{"formula": "rhombohedral Bi2GeI2", "sg": "No. 166", "case": "+2.4% biaxial strain in the (0001) plane", "xc": "PBE+D3(BJ)", "length of lattice vector a [Å]": 4.405, "cell length c [Å]": 30.77, "crystallographic density Dx [g/cm3]": 7.171, "mean NN distance [Å]": 3.083, "shortest I–X distance (X in the first shell) [Å]": 3.276, "longest I–X distance (X = first-shell neighbor) [Å]": 3.276}
{"formula": "trigonal C5Si3Ti2", "sg": "No. 156", "case": "-1% uniaxial strain along [0001]", "xc": "PBEsol", "computed VBM–CBM gap [eV]": 1.17}